DFT results

Calculations on cubic ZrW3O8 in Pm-3m with r2SCAN+U yield a bulk modulus K of 292 GPa.

Calculations on Ni3Zn4Ge4 in P-43m with r²SCAN yield a bulk modulus K of 109 GPa.

Calculations on ε1-Cu3Ge with r²SCAN yield a bulk modulus K of 144 GPa.

With r²SCAN, we obtain for trigonal LiCa2C12As in P-3m1 a bulk modulus K of 127 GPa.

With r²SCAN, we obtain for hexagonal NiWN2 in P63/mmc a bulk modulus K of 296 GPa.

With r2SCAN+rVV10, we obtain for trigonal Ge5Te6Cl8 in P-3 a bulk modulus K of 14 GPa.

With r2SCAN+U, we obtain for Cr2TiV2O10 in P21/c a bulk modulus K of 127 GPa.

Calculations on monoclinic Sb2Se5 in P21 with r2SCAN+rVV10 yield a bulk modulus K of 11 GPa.

Calculations on cubic Li3MgPt4Te4 in P-43m with r2SCAN+rVV10 yield a bulk modulus K of 92 GPa.

Calculations on cubic BaHg in Pm-3m with r2SCAN+rVV10 yield a bulk modulus K of 30 GPa.

Calculations on trigonal MgGeTeO6 in P312 with r²SCAN yield a bulk modulus K of 204 GPa.

Calculations on Li3Y4MgSn4Bi4 in P-42m with r2SCAN+rVV10 yield a bulk modulus K of 52 GPa.

Calculations on tetragonal CdZnSi2As4 in I-4 with r²SCAN yield a bulk modulus K of 72 GPa.

Calculations on tetragonal Re2OsAl2 in I4/mmm with r²SCAN yield a bulk modulus K of 259 GPa.

With r²SCAN, we obtain for rhombohedral Ca7O6S in R-3 a bulk modulus K of 101 GPa.

With r²SCAN, we obtain for monoclinic Er2MoO6 in P2/c a bulk modulus K of 171 GPa.

Calculations on chalcopyrite InGaP2 in I-42d with r²SCAN yield a bulk modulus K of 77 GPa.

Calculations on monoclinic Y2B5 in P21/c with r²SCAN yield a bulk modulus K of 131 GPa.

Calculations on rhombohedral CaHfO3 in R3c with r²SCAN yield a bulk modulus K of 165 GPa.

Calculations on orthorhombic Li3Zr3Rh3Sn2Si in Imm2 with r2SCAN+rVV10 yield a bulk modulus K of 142 GPa.

With r²SCAN, we obtain for triclinic Mg5Ga6O14 in P-1 a bulk modulus K of 178 GPa.

Calculations on orthorhombic Rh6VO4(PO4)5 in Imm2 with r²SCAN yield a bulk modulus K of 119 GPa.

With r2SCAN+rVV10, we obtain for fülöppite (Pb3Sb8S15) a bulk modulus K of 27 GPa.

With r²SCAN, we obtain for monoclinic Cd2Zn3InGa4As5S5 in Pm a bulk modulus K of 68 GPa.